β-CoAl, Zn_{Al} center, 1 out of 16 by HISS -> density of states within about 0.4 eV of the Fermi level 0.113 states/eV per atom
2H-NbSe2 in P63/mmc, Fe substituting for Nb, 1 in 8 by HSE06 (remark: doubtful: the cells may be in different spin or electronic states, so their differences needn't come from the stated change) -> density of states within about 0.4 eV of the Fermi level 0.188 states/eV per atom
Ti5GeSb2 in C2/c, Si substituting for Ge, 1 in 4 by PBEsol -> density of states within about 0.4 eV of the Fermi level 0.871 states/eV per atom
Fe4PtPd3 in Pmma by PBEsol -> density of states within about 0.4 eV of the Fermi level 0.794 states/eV per atom, spin polarisation near the Fermi level -51.58 %, largest spin moment on one atom 2.924 μB
Ir2Cu3Al3 in P3m1 by vdW-DF -> density of states within about 0.4 eV of the Fermi level 0.366 states/eV per atom
MoSi2-type Ti2Pd in I4/mmm, Re_{Pd} center, 1 out of 9 by optB88-vdW -> density of states within about 0.4 eV of the Fermi level 0.803 states/eV per atom
ScRh4Ga3 in Pmmm, neutral Sc-on-Rh antisite (next to 6 Ga, 6 Rh and 2 Sc), 32-atom cell by r2SCAN -> density of states within about 0.4 eV of the Fermi level 0.352 states/eV per atom
Ta10Ge7 in P-31m, Zn_{Ge} center (6-fold site), 1 out of 14 by r2SCAN -> density of states within about 0.4 eV of the Fermi level 0.432 states/eV per atom